{"formula": "RhZn2", "sg": "I41/amd", "xc": "r2SCAN meta-GGA", "states at the Fermi level [per eV per atom]": 0.35}